With DFT (LDA), we obtain for ScNb3 (space group P6_3/mmc, No. 194) a density of electronic states g(E) within roughly 0.2 eV on either side of the Fermi level of 1.313 states/eV per atom. With DFT-PBEsol, we obtain for NbVMn2 (space group Fm-3m, No. 225) (on the lattice of NbVMo2) (remark: doubtful) a density of electronic states g(E) within roughly 0.2 eV on either side of the Fermi level of 0.835 states/eV per atom, an average electron speed at the Fermi level of 2.888 10⁵ m/s, a spin polarisation in the vicinity of the Fermi level of 27.59 % and a maximum atom-resolved spin moment of 1.393 μ_B. Calculations on Rh5Zn (space group P4/mmm, No. 123) (+2.4% biaxial strain in the (001) plane) with DFT-PBEsol yield a density of electronic states g(E) within roughly 0.2 eV on either side of the Fermi level of 1.315 states/eV per atom, an elastic strain energy of 16.25 meV/atom and a half-trace of the in-plane stress tensor (compression negative) of 7.302 GPa. Calculations on WMoSi4 (space group P4/mmm, No. 123) with DFT-PBEsol yield a density of electronic states g(E) within roughly 0.2 eV on either side of the Fermi level of 0.086 states/eV per atom, a ħω_p (directional average) of 2.552 eV, an ab-plane unscreened plasma frequency of 2.382 eV, an unscreened plasma frequency along c of 2.862 eV, a direction-averaged ρλ of 50.04 10⁻¹⁶ Ω m² and a basal-plane resistivity scaling figure of merit (ρ_0λ) of 55.54 10⁻¹⁶ Ω m². Calculations on Cu3Zn2Al (space group Cmmm, No. 65) (on the lattice of Au3Zn2Al) with r²SCAN+D3(BJ)-ATM+SOC yield a density of electronic states g(E) within roughly 0.2 eV on either side of the Fermi level of 0.221 states/eV per atom. With r²SCAN+rVV10, we obtain for TaCoCu4 (space group F-43m, No. 216) (remark: doubtful: a missing or small moment may come from starting with too little spin, or none) a density of electronic states g(E) within roughly 0.2 eV on either side of the Fermi level of 0.360 states/eV per atom. Calculations on Sr2MoWO6 (space group P-1, No. 2) with DFT-HSE06 yield a density of electronic states g(E) within roughly 0.2 eV on either side of the Fermi level of 0.326 states/eV per atom. With AM05, we obtain for Sr2BiH2 (space group I4/mmm, No. 139) a density of electronic states g(E) within roughly 0.2 eV on either side of the Fermi level of 0.159 states/eV per atom.